Computed values

IrCo₂Ni, (112̄0)-oriented slab, ≈8-Å-thick layer; HSE06 (remark: doubtful: the run may have ended in a false, metastable or unconverged electronic or spin state); electronic DOS in a window of about ±0.2 eV centered on the Fermi energy 0.224 states/eV per atom; spin polarisation of the electronic states near the Fermi level -4.18 %; largest single-site spin moment (m_max) 2.287 Bohr magnetons
LuFe4Ge2, (100) film, about 10 Å thick, with Sn for the outermost Ge; r²SCAN; electronic DOS in a window of about ±0.2 eV centered on the Fermi energy 0.804 states/eV per atom; spin polarisation of the electronic states near the Fermi level -18.00 %; largest single-site spin moment (m_max) 2.742 Bohr magnetons
Pt6AuCu5 (space group Immm), (010) surface, 10.9 Å film; HSE06; electronic DOS in a window of about ±0.2 eV centered on the Fermi energy 0.482 states/eV per atom
SrPtGe₃ (100) (space group I4mm, no. 107), 6.7 Å slab; r²SCAN (remark: doubtful); electronic DOS in a window of about ±0.2 eV centered on the Fermi energy 0.426 states/eV per atom